Simulation summary

Compound & System & Functional & Remark & Result \\
\hline
the reaction NiCp2* → Ni(Cp)* + (Cp)* on Ni/Si-terminated NiSi(111) precovered with 7.8 Ni per nm² & 1.54 nm² cell & rev-vdW-DF2 & - & d(Ni–C) at the transition state for the bond being cleaved 2.31 Å; magnitude of the imaginary vibrational wavenumber at the saddle point, slab kept rigid 71 cm-1; net QTAIM charge on the adsorbate in the transition state -0.51 e; ZPVE correction to the forward barrier height -0.01 eV \\
the reaction Ni(CH2CHCH2)2* → Ni(CH2CHCH2)* + CH2CHCH2* on Al/Ni-terminated NiAl(110) precovered with 22.4 Ni per nm² & 0.94 nm² cell & rev-vdW-DF2 & the barrier may be too high, as the path starts above the reactants' lowest state; the saddle has no imaginary mode on a rigid slab; the surface itself rearranges; the layer rearranges into a higher form than its reference, and a lower one may exist; the saddle is mainly another motion than the bond's breaking & d(Ni–C) at the transition state for the bond being cleaved 2.33 Å; net QTAIM charge on the adsorbate in the transition state -0.27 e; ZPVE correction to the forward barrier height 0.01 eV \\